DFT results

GaMnRhRu in R3m, at a pressure of 12 GPa; DFT (r2SCAN); net magnetic moment: 0.0 μB/atom